First-principles data

InAlN2 (P3m1), -1% (11-20) biaxial strain by HSE06 -> computed bandgap energy 2.1 eV; vs observed: Al0.5In0.5N (alloy, wurtzite, P63mc): optical gap 2.56 eV (film, sputtered on sapphire, degenerate n-type 10^20-10^21 cm-3, Burstein-Moss shifted)